DFT results

formula	symmetry	system	theory	remark	result
smithsonite (CO3Zn)	R-3c, rhombohedral	-	r²SCAN	-	electronic permittivity by r2SCAN 3.25
hexagonal AuO2Sc	P63/mmc, hexagonal	-	a learned potential, harmonic, on a structure that the potential relaxed and DFT didn't	-	lowest optical phonon at Γ (negative if imaginary) by a learned potential 45 cm⁻¹; highest phonon at Γ without the LO shift by a learned potential 728 cm⁻¹; lowest phonon among the waves that double the cell (negative if imaginary) by a learned potential 21 cm⁻¹; most imaginary phonon (negative, or 0 if there is none) by a learned potential 0 cm⁻¹; top of the phonon spectrum by a learned potential 737 cm⁻¹; mean phonon frequency by a learned potential 328 cm⁻¹
rhombohedral Al2CS	R-3m, rhombohedral	-	r2SCAN+rVV10	-	theoretical least direct gap 3.43 eV
orthorhombic AlCHf3	Cmcm, orthorhombic	-	PBEsol	-	formation energy -0.6 eV per atom
tetragonal O6PbSnTi2(001) slab	P4mm, tetragonal	-	r²SCAN	may be polar	surface energy 0.7 J/m²
monoclinic Ag2GeNiO4(010) slab	P2/m, monoclinic	-	r2SCAN+U	-	surface energy 1.0 J/m²
monoclinic O3RbTa	-	-	HSE06	-	theoretical least direct gap 5.27 eV; theoretical band gap with spin-orbit coupling 5.14 eV
orthorhombic B2NiW2	Immm, orthorhombic	-	r²SCAN	-	shear modulus 210 GPa; Young's modulus 525 GPa
monoclinic C2Pr2Te	C2/c, monoclinic	-	r²SCAN	-	density 6.22 g/cm³; energy above competing phases -63 meV/atom; states at Fermi level 0.24 per eV per atom
tetragonal CdTi	P4/nmm, tetragonal	-	r²SCAN	-	density 7.08 g/cm³; energy above competing phases -8 meV/atom; cohesive energy 2.95 eV/atom; states at Fermi level 0.58 per eV per atom
Cu2InAlSe4	I-4	-	HSE06+D3	-	volume 22 Å³ per atom
hexagonal AlC2Ti3(10-10) slab	P63/mmc, hexagonal	slab: large	RPBE	-	adsorption energy of OH by RPBE -1.669 eV
monoclinic Gd3LaO36Ta12(010) slab	Cm, monoclinic	-	r²SCAN	-	ionization energy 6.8 eV
CaHf(BO3)2	R-3	-	r²SCAN	-	theoretical band gap 5.7 eV
monoclinic Mg2Te3Zn	Cc, monoclinic	-	HSE06	-	theoretical least direct gap 2.84 eV
triclinic CoCr8F48Mg3	P-1, triclinic	-	r2SCAN+rVV10	-	formation energy -2.7 eV per atom